Zn2PtTi2 (space group I4/mmm) by r2SCAN meta-GGA -> mean interband ε2 from 800 to 2500 nm 33
Ni2LuLaSi4 (space group Amm2) by r2SCAN meta-GGA -> mean interband ε2 from 800 to 2500 nm 23
NiLa5Ge3 (space group P6_3/mcm) by r2SCAN meta-GGA -> mean interband ε2 from 800 to 2500 nm 28
La2NiRh2 (space group Cmce) by r2SCAN meta-GGA -> mean interband ε2 from 800 to 2500 nm 38
AgNiCaGe2 (space group I-4m2) by r2SCAN meta-GGA -> mean interband ε2 from 800 to 2500 nm 19
RhMg2Te (space group Cmcm) by r2SCAN meta-GGA -> mean interband ε2 from 800 to 2500 nm 5.6
Nb2Rh3Ir3 (space group Pmmm) by r2SCAN meta-GGA -> mean interband ε2 from 800 to 2500 nm 32
LaMgCoAl2 (space group P4/mmm) by r2SCAN meta-GGA -> mean interband ε2 from 800 to 2500 nm 23
Sn2Hf3ScC2 (space group P3m1) by r2SCAN meta-GGA -> mean interband ε2 from 800 to 2500 nm 26
ZnRh2Mo (space group P4/mmm) by r2SCAN meta-GGA -> mean interband ε2 from 800 to 2500 nm 36
RhYLa2Ca (space group P4/mmm) by r2SCAN meta-GGA -> mean interband ε2 from 800 to 2500 nm 32
SnPd7Se2 (space group I4/mmm) by r2SCAN meta-GGA -> mean interband ε2 from 800 to 2500 nm 39
SnGa3Pt12 (space group P4/mmm) by r2SCAN meta-GGA -> mean interband ε2 from 800 to 2500 nm 25
Sn4AuIr2 (space group R-3m) by r2SCAN meta-GGA -> mean interband ε2 from 800 to 2500 nm 27
AuCuSrGe2 (space group I-4m2) by r2SCAN meta-GGA -> mean interband ε2 from 800 to 2500 nm 13
ZrPd5 (space group C2/m) by r2SCAN meta-GGA -> mean interband ε2 from 800 to 2500 nm 34
Eu5Cd2Sb5F (space group Cmcm) by r2SCAN+rVV10 -> mean interband ε2 from 800 to 2500 nm 7.0
AuPtRhSc (space group Pmmm) by r2SCAN meta-GGA -> mean interband ε2 from 800 to 2500 nm 23
PdCeTlSe3 (space group P2_1/m) by r2SCAN+rVV10 -> mean interband ε2 from 800 to 2500 nm 6.8
ScAg2BaSe4 (space group I222) by r2SCAN+rVV10 -> mean interband ε2 from 800 to 2500 nm 4.3
MnCrSb2 (space group P-3m1) by r2SCAN meta-GGA -> mean interband ε2 from 800 to 2500 nm 22
IrNi3Ge4 (space group Pm) by r2SCAN meta-GGA -> mean interband ε2 from 800 to 2500 nm 30
V2Nb2TiB6 (space group Cmmm) by r2SCAN meta-GGA -> mean interband ε2 from 800 to 2500 nm 44
Au2PdNi (space group P4/mmm) by r2SCAN meta-GGA -> mean interband ε2 from 800 to 2500 nm 61